Computed values

TlInSe$_2$(100) on top of GaAs(111)B | r²SCAN+rVV10 | work of separation W$_{sep}$ 0.392 J m-2 | minimum distance across the interface d$_{min}$ 2.39 Å | interface dipole potential step ΔV 0.539 eV
Ag(111) on top of SrO$_2$(001) | r²SCAN+rVV10 | minimum distance across the interface d$_{min}$ 2.18 Å | interface dipole potential step ΔV -0.209 eV
HfSi$_2$ on Si(100), with segregated Te | DFT-r2SCAN | energy per unit interface area 1.11 J m-2
Cu$_3$TaS$_4$(100) on top of SrWO$_4$(001) | r²SCAN+rVV10 with HSE06 band edges | valence band offset E$_v$(film) − E$_v$(substrate) 2.91 eV | conduction band offset E$_c$(film) − E$_c$(substrate) -0.189 eV
Li$_2$CeN$_2$(0001) on top of hexagonal MoTe$_2$(0001) | r²SCAN+rVV10 | work of separation W$_{sep}$ 0.468 J m-2 | minimum distance across the interface d$_{min}$ 3.27 Å | interface dipole potential step ΔV -1.45 eV
CuW on amorphous SiO2 | DFT-r2SCAN (remark: a learned potential made the glass) | effective work function 4.08 eV | separated-electrode WF 4.21 eV | W$_{sep}$ (unrelaxed) 0.893 J m-2
BaTiSi$_3$O$_9$(0001) on top of WSe$_2$(0001) | r²SCAN+rVV10 | minimum distance across the interface d$_{min}$ 3.16 Å | interface dipole potential step ΔV 0.303 eV
interface of InP with InAs$_{1-x}$P$_x$ (x = 0.4375) (substrate: InP(001)) | HSE06 with spin–orbit coupling | conduction band offset E$_c$(second layer) − E$_c$(first layer) -0.261 eV | valence band offset E$_v$(first layer) − E$_v$(second layer) -0.357 eV | calculated bandgap of the first layer 1.38 eV | calculated bandgap of the second layer 0.767 eV
ordered Mg$_{0.5}$Hg$_{0.5}$Se (space group I$\bar{4}$2d, tetragonal) | DFT-HSE06 | smallest HSE06 direct gap between the first and second conduction bands near the band edge (up to 5 eV) 2.12 eV
P63/mmc Sr(10-10) on Pnma Sr3SiO(010) | r²SCAN+rVV10 (remark: this method failed a lab check: work of separation) | work of separation W$_{sep}$ 1.00 J m-2
Cmcm CaSO4(001) on R-3m Ge4As2Te7(0001), fit 2 | r²SCAN+rVV10 | work of separation W$_{sep}$ 0.248 J m-2 | minimum distance across the interface d$_{min}$ 3.17 Å | interface dipole potential step ΔV -0.0539 eV
TiN(100) on top of In$_4$Se$_3$(010) | r²SCAN+rVV10 | minimum distance across the interface d$_{min}$ 2.71 Å | interface dipole potential step ΔV -1.34 eV
Al5Cu2Nd (space group Immm, No. 71), partner: Mg(0001), face: (0 0 1) | DFT-r2SCAN | work of adhesion W$_{ad}$ on Mg(0001) (r2SCAN) 1.30 J m-2
MgZn3Se4 (space group I-42m) | HSE06 with spin-orbit coupling where it matters, at 300 K | conduction-band DOS effective mass from HSE06 0.16 mₑ
ZrN(100) on top of BaSiO$_3$(001) | r²SCAN+rVV10 (remark: this method failed a lab check: work of separation) | work of separation W$_{sep}$ 0.832 J m-2
LaCuO$_3$(11$\bar{2}$0) on top of Cu(110), fit 3 | r²SCAN+rVV10 | work of separation W$_{sep}$ 2.44 J m-2 | minimum distance across the interface d$_{min}$ 1.89 Å | work function difference (film minus the substrate) 1.61 eV
Ta$_8$Sn (space group R$\bar{3}$, rhombohedral) | DFT-r2SCAN | bulk modulus B$_0$ 188 GPa
Ta(110) on top of ZrRh$_3$(100), fit 2 | r²SCAN+rVV10 | work of separation W$_{sep}$ 6.22 J m-2 | minimum distance across the interface d$_{min}$ 2.52 Å | work function difference (film minus the substrate) 0.134 eV
Ru$_2$Si (space group Pnma, orthorhombic) | DFT-r2SCAN | E$_{form}$ -0.40 eV/atom
MnSi on AlSb(001) | r²SCAN with HSE06 band edges (remark: this method failed a lab check: a barrier's change between two contacts on one III–V crystal; this method failed a lab check: a barrier's change between two nitrides or other such compounds on Si or Ge) | Schottky barrier height for electrons 0.824 eV | Schottky barrier height for holes 0.747 eV
P4/nmm HfSiS(001) on Cmcm CaPtO3(110) | r²SCAN+rVV10 (remark: this method failed a lab check: work of separation) | work of separation W$_{sep}$ 1.65 J m-2
TiC(100)/Sr$_3$SiO(010) interface | r²SCAN+rVV10 with HSE06 band edges (remark: this method failed a lab check: a barrier's change between two metals on one substrate) | Schottky barrier height for electrons 0.868 eV | Schottky barrier height for holes -0.184 eV
Cs$_2$ZrCl$_6$(111) on top of RbLaO$_2$(0001) | r²SCAN+rVV10 with HSE06 band edges | valence band offset E$_v$(film) − E$_v$(substrate) -3.76 eV | conduction band offset E$_c$(film) − E$_c$(substrate) -3.58 eV
BaSiO$_3$(001) on top of RhF$_3$(11$\bar{2}$0) | r²SCAN+rVV10 with HSE06 band edges | valence band offset E$_v$(film) − E$_v$(substrate) -0.404 eV | conduction band offset E$_c$(film) − E$_c$(substrate) 2.85 eV